{"compound": "BaSiN2", "space_group": "I-42d", "system": "+2.4% biaxial strain in the (110) plane, other dimensions held", "method": "r²SCAN", "remark": "without LO-TO splitting", "highest optical phonon frequency at Γ [cm^-1]": 952}
{"compound": "Al2Tl2OSe3", "space_group": "P3m1", "method": "r²SCAN", "hole effective mass (harmonic mean over directions) [m₀]": 0.663}
{"compound": "intermetallic Mo2Pt3Ag3", "space_group": "Amm2, no. 38", "method": "r²SCAN", "ρ_calc [g/cc]": 14.27, "mean distance to the closest neighbouring atom [angstrom]": 2.699, "lattice parameter a [angstrom]": 4.551, "b-axis length [angstrom]": 5.632, "lattice parameter c [angstrom]": 9.993, "avg. NN distance at the Pt site (12 neighbors) [angstrom]": 2.832}
{"compound": "intermetallic WMoRu3Ag3", "space_group": "Amm2, no. 38", "method": "TM", "formation energy per atom [eV/atom]": 0.42}